Simulation summary

| compound | system | theory | remark | avg. cation Bader charge, cation layer no. 7 from positive polar face [e] | avg. cation Bader charge, cation layer no. 8 from positive polar face [e] | avg. cation Bader charge, cation layer no. 9 from positive polar face [e] | avg. cation Bader charge, cation layer no. 10 from positive polar face [e] |
|---|---|---|---|---|---|---|---|
| slab model of the orthorhombic Pca21 ZrO2 (011) surface (free-standing, 10 cation layers) | polar axis along c, clean surfaces | r2SCAN+rVV10 | not checked against measurements; it may have no barrier to the lower form; only metastable | 2.68 | 2.68 | 2.66 | 2.62 |